Simulation summary

r²SCAN ΔSCF on r²SCAN+rVV10 geometries gives a surface O atom (bonded to H and Si, and to Al of the adsorbate; donating an H bond to O; level with the adsorbate-free surface's top heavy atom) beside intact adsorbed AlF3 on α-cristobalite SiO2(101) with 4.9 single silanols per nm² (coverage 0.61 per nm²) (remark: its lab check passed, but had no case like this) an E_B(O 1s) (adsorbate-free surface E_vac = 0, calibrated to one experimental line) of 540.45 eV, an O 1s BE shift from the substrate signal of 2.48 eV, an O 1s initial-state shift vs. the substrate line of 1.96 eV and an O 1s final-state shift vs. the substrate line of 0.52 eV.